DFT results

Formula & Theory & Remark & Reaction energy with each species adsorbed separately [eV] \\
\hline
Rh(CH$_{2}$CHCH$_{2}$)(CO)$_{2}$* → Rh(CH$_{2}$CHCH$_{2}$)(CO)* + CO* on Rh(100) & RPBE//rev-vdW-DF2 & this method puts whole depositions too far uphill & -0.25 \\